We ran HSE06 at r2SCAN's lattice on Na on Ga's site in wurtzite GaN in P63mc (charge +1, C3v symmetry) (remark: the ground state's spin is unsure) and found that its average Na–N bond length over 4 bonds to the defect Na is 2.230 Å.